DFT results

Task: estimate the r²SCAN result for B20 PtAl (P213) (+1.2% uniaxial strain along [111]).
Answer: D(E) averaged from about 0.2 eV below to about 0.2 eV above E$_F$ 0.194 states/eV per atom, total energy per atom referenced to zero strain 1.394 meV per atom and uniaxial stress (tension positive) 2.521 GPa

Task: estimate the PET-MAD-S 1.6 (machine-learned potential) result for Pd3Cu2Ge (Cmmm) (-3% uniaxial strain along [010]).
Answer: mean atomic volume 13.6 Å^3/atom

Q: What does r²SCAN give for Hg$_4$STe$_4$Zn (Cm)?
A: The formation energy is -0.28 eV atom⁻¹.

Q: What does r²SCAN give for ordered Ga$_{0.5}$Al$_{0.5}$P (P$\bar{4}$m2) ((110) in-plane biaxial strain of -2.4%, no out-of-plane cell relaxation)?
A: The average nearest-neighbor distance is 2.326 Å, the shortest Ga–neighbor distance in the first coordination shell is 2.324 Å and the distance from Ga to its farthest first-shell neighbor is 2.328 Å.

Q: What does MACE-MPA-0 (machine-learned potential) give for La3P2S (P-3m1)?
A: The Voigt–Reuss–Hill shear modulus is 44.08 GPa, the E$_{Hill}$ is 110.3 GPa, the c$_{11}$ is 133.3 GPa, the c$_{12}$ is 42.08 GPa, the c$_{13}$ is 51.02 GPa and the c$_{33}$ is 110.7 GPa.

Q: What does r2SCAN+SOC give for Mg$_3$Pd$_6$TiZr$_2$ (Immm)?
A: The calculated electronic band gap is 0.00 eV.

Task: estimate the WC result for Br$_2$HK (R$\bar{3}$m).
Answer: lowest zone-centre optic mode frequency (negative when imaginary) 51.36 cm-1

Q: What does r²SCAN give for N$_2$TaTi (Pmmn)?
A: The formation energy is -1.55 eV atom⁻¹.

Q: What does r2SCAN+D3(BJ) give for Al$_9$TaTi$_2$ (Fmmm)?
A: The mean atomic volume is 15.4 Å^3/atom.

Task: estimate the MACE-MPA-0 (machine-learned potential) result for TaVCN (Imm2).
Answer: formation energy -0.59 eV atom⁻¹

Q: What does HSE06 give for ordered LaIn$_{0.5}$Al$_{0.5}$ (P4/mmm) (remark: doubtful: it includes the strain energy of another functional's geometry)?
A: The formation energy is -0.53 eV atom⁻¹.

Task: estimate the PBEsol result for D019 Ti3Sn (P63/mmc) (remark: without LO-TO splitting).
Answer: highest Γ-point phonon frequency 270 cm-1

Q: What does MS0 give for AsBa$_2$Cl (P4/mmm)?
A: The formation energy is -1.81 eV atom⁻¹.

Task: estimate the LDA result for As$_5$AuIn$_4$ (Imm2) (remark: doubtful: it includes the strain energy of another functional's geometry).
Answer: formation energy -0.06 eV atom⁻¹

Task: estimate the HISS+SOC result for Ag$_2$GaInSeTe$_3$ (P1) (at 6 GPa).
Answer: calculated minimum direct band gap 1.604 eV

Q: What does r²SCAN give for ScPtBi (F-43m)?
A: The Voigt–Reuss–Hill shear modulus is 47.51 GPa, the E$_{Hill}$ is 124.5 GPa, the c$_{11}$ is 165.2 GPa, the c$_{12}$ is 81.41 GPa, the c$_{44}$ is 51.67 GPa and the highest zone-center phonon frequency of the computed cell is 227.8 cm-1.